Calculated properties

At the PET-MAD (a learned potential) level, Si hopping along Si³⁺-Si³⁺-O at a Si(110)/SiO2 interface, model H (entry 10: Si-Si 2.32 Å, Si-O-Si 122°) at +4.0% strain shows a formation energy relative to the atom in crystalline Si of 3.38 eV and an energy change in the hop of 0.041 eV.

At the PET-MAD (a learned potential) level, Be hopping along Si¹⁺-O-Si²⁺ at a Si(111)/SiO2 interface, model E (across 14: Si-O-Si 130°) shows a formation energy relative to the atom in crystalline Si of -0.955 eV and a migration barrier of 0.974 eV.

According to hybrid DFT (HSE06), N hopping along O-Si⁴⁺-O in amorphous SiO2, model A (around 79: Si-O-Si 137° and 138°) has a formation energy relative to the atom in crystalline Si of 2.91 eV, an energy change in the hop of -0.0906 eV and a migration barrier of 2.37 eV.

According to PET-MAD (a learned potential), P diffusion along the Si³⁺-Si³⁺-O path at the Si(001)/SiO₂ interface (model B, entry 50, Si-Si bond length 2.26 Å, Si-O-Si bond angle 151°) has a formation energy relative to the atom in crystalline Si of 4.18 eV and an energy change in the hop of -0.0137 eV.

At the hybrid DFT (HSE06) level, B hopping along Si³⁺-Si³⁺-O at a Si(001)/SiO2 interface, model B (entry 2: Si-Si 2.26 Å, Si-O-Si 125°) shows a formation energy relative to the atom in crystalline Si of 4.13 eV, an energy change in the hop of -2.57 eV and a migration barrier of 0.291 eV.

At the PET-MAD (a learned potential) level, C hopping along O-Si⁴⁺-O at a Si(001)/SiO2 interface, model B (around 1: Si-O-Si 123° and 150°) at +4.0% strain shows a formation energy relative to the atom in crystalline Si of 3.13 eV and an energy change in the hop of -0.833 eV.

At the hybrid DFT (HSE06) level, the C migration path Sn(on Si0)-Si3+-O (SiO₂/Si(110) interface, model G, entry #7, Si-Si = 2.42 Å, Si-O-Si = 128 deg, strain ε = -2.0%) shows a formation energy relative to the atom in crystalline Si of 1.83 eV and an energy change in the hop of 1.77 eV.

At the PET-MAD (a learned potential) level, the iridium hop along Si⁰–Si²⁺–O, with carbon substituted for the Si⁰ atom, in model A of the Si(001)/SiO₂ interface (entry 10, Si–Si distance of 2.37 Å and Si–O–Si bond angle of 138°) shows a formation energy relative to the atom in crystalline Si of 0.821 eV and a migration barrier of 3.54 eV.

At the PET-MAD (a learned potential) level, the O jump along Si(0)–Si(II)–NH (one O replaced by NH) in model A of the interface between Si(111) and SiO₂ (case 71, Si–Si distance 2.41 Å, Si–O–Si angle 148°) strained by -3.0% shows a formation energy relative to the atom in crystalline Si of -1.24 eV and an energy change in the hop of 3.90 eV.

According to PET-MAD (a learned potential), lead diffusing via Si⁰–Si³⁺–O at the SiO₂/Si(001) interface strained by +3.0% (model A, entry 2: d(Si–Si) = 2.33 Å, ∠Si–O–Si = 124°) has a formation energy relative to the atom in crystalline Si of 2.41 eV and an energy change in the hop of 0.354 eV.

According to r2SCAN (VASP, relaxed, arrangements: 3), Ge hopping along Ge(for Si¹⁺)-O-Si³⁺ at a Si(110)/SiO2 interface, model G (across 28: Si-O-Si 150°) at -2.0% strain has a formation energy relative to the atom in crystalline Si of 3.05 eV and an energy change in the hop of 2.09 eV.

According to hybrid DFT (HSE06), Si hopping along O-Si⁴⁺-NH(for O) at a rough Si(001)/SiO2 interface (around 1: Si-O-Si 115° and 132°) at +3.9% strain has a formation energy relative to the atom in crystalline Si of 3.57 eV and an energy change in the hop of 1.36 eV.